{"formula": "Sc4ZrPd5", "sg": "#123", "case": "substitutional Mg on the Sc site (MgSc) (site 2 of 2), dopant: Mg, 12.5%", "xc": "r2SCAN+SOC", "density of states within about 0.4 eV of the Fermi level [states/eV per atom]": 0.703}
{"formula": "Au8Sn", "sg": "#139", "case": "(100) surface, 8.8 Å thick", "xc": "r²SCAN", "surface energy [J/m2]": 0.90}